Simulation summary

one additional N atom incorporated in an amorphous Ta75Si25 matrix, one periodic cell, energetically preferred site, d(Ta) = 2.09, 2.11, 2.17, 2.18, 2.26, 2.26 Å | DFT-r2SCAN (remark: a learned potential made the glass) | lowest of the three N vibrational frequencies with host atoms fixed 456 cm^-1 | vibrational wavenumber of N in the frozen host (intermediate of three modes) 561 cm^-1 | wavenumber of the highest of three localised nitrogen modes in a rigid host 653 cm^-1
ferromagnetic Co(0001) with subsurface interstitial N, N adlayer at 4.2 at./nm² (2 at./cell), most weakly held atom buried at its energetically preferred site no more than 2.15 Å down, rest of the layer still on the surface | rev-vdW-DF2 | lowest of the three vibrational frequencies of N (host atoms fixed) 532 cm^-1 | N local vibrational mode (LVM) frequency, middle of three, host frozen 580 cm^-1 | wavenumber ν̃ of the highest of three localised nitrogen vibrations in a static lattice 588 cm^-1
saddle-point configuration for an inward N hop at the Si-terminated NbSi2(10-12) surface, weakest-bound N_ads of 5 per cell (4.9 atoms nm⁻²), between its minimum-energy sites on the surface and in the first 2.15 Å below, coadsorbates staying on the surface | rev-vdW-DF2 | smaller of the two nitrogen normal-mode frequencies transverse to the reaction path with the host immobilized 284 cm^-1 | ν_⊥(N) (higher of two modes perpendicular to the path, fixed host) 838 cm^-1
one additional N atom incorporated in an amorphous Ta50N32O18 matrix, one simulation box, in the deepest energy well, surrounded by Ta at 2.06, 2.11, 2.14 and 2.20 Å | DFT-r2SCAN (remark: a most stable site has a host atom moved to another place, and a lower one may have been missed; a learned potential made the glass) | lowest of the three N vibrational frequencies with host atoms fixed 327 cm^-1 | vibrational wavenumber of N in the frozen host (intermediate of three modes) 447 cm^-1 | wavenumber of the highest of three localised nitrogen modes in a rigid host 600 cm^-1